Calculated properties

La1 O2 Zn1 (space group P4/mmm) | r²SCAN (remark: doubtful: the cell and its end members may not have kept one structure) | mixing enthalpy with respect to F-43m ZnO and F-43m LaO -200.1 meV per atom